NiAs-type scandium monotelluride in P63/mmc, ε_[11-20] = -0.8%, uniaxial | PBEsol+SOC (remark: doubtful) | mean magnitude of the group velocity on the Fermi surface 2.894 10⁵ m/s
FePt2Ni in P4/mmm, ε_[100] = +1%, uniaxial | DFT (r2SCAN) (remark: doubtful) | mean magnitude of the group velocity on the Fermi surface 4.260 10⁵ m/s
Ni2CuAl in P2/m | LAK (remark: doubtful) | mean magnitude of the group velocity on the Fermi surface 3.241 10⁵ m/s
ZnSbAs in P3m1 | DFT-LDA (remark: doubtful) | mean magnitude of the group velocity on the Fermi surface 9.374 10⁵ m/s
MgAu2Al in Fm-3m | DFT (r2SCAN) (remark: doubtful) | mean magnitude of the group velocity on the Fermi surface 14.05 10⁵ m/s
AlB2-type BaGa2 in P6/mmm | PBEsol+SOC (remark: doubtful) | mean magnitude of the group velocity on the Fermi surface 3.063 10⁵ m/s
Ni3Ga in I4/mmm, ε_[110] = -0.75%, uniaxial | SOGGA11 | mean magnitude of the group velocity on the Fermi surface 1.602 10⁵ m/s | E_strained − E_unstrained 0.437 meV per atom | uniaxial stress (+ tensile, − compressive) -0.890 GPa
RuPd3 in Pm-3m | DFT-LDA (remark: doubtful) | mean magnitude of the group velocity on the Fermi surface 3.231 10⁵ m/s